{"formula": "monoclinic La7Ga16WO36", "sg": "Cm, #8", "xc": "HSE", "calculated band gap [eV]": 1.8}
{"formula": "monoclinic Cs3In2I7", "sg": "C2/m, #12", "xc": "r2SCAN+rVV10", "density [g/cm³]": 4.16, "energy above competing phases [meV/atom]": 69, "cohesive energy [eV/atom]": 2.61}
{"formula": "monoclinic ordered Sr0.0625Ca0.9375Bi2O4", "sg": "C2/m, #12", "xc": "r2SCAN+rVV10", "net magnetic moment [μB per atom]": 0.0}
{"formula": "orthorhombic TiSn3O8", "sg": "Immm, #71", "case": "(010) surface plane", "xc": "r²SCAN", "surface energy [J/m²]": 1.2}
{"formula": "orthorhombic La2Ni", "sg": "Pnma, #62", "xc": "r²SCAN", "volume [Å³ per atom]": 27}
{"formula": "tetragonal ZnBeS2", "sg": "I-42d, #122", "xc": "HSE", "calculated band gap [eV]": 4.2}
{"formula": "K2ZrO3", "sg": "Pnma", "xc": "HSE", "calculated band gap [eV]": 5.2}
{"formula": "orthorhombic BiScS3", "sg": "Pnma, #62", "xc": "r2SCAN+rVV10", "shear modulus [GPa]": 24, "Young's modulus [GPa]": 62}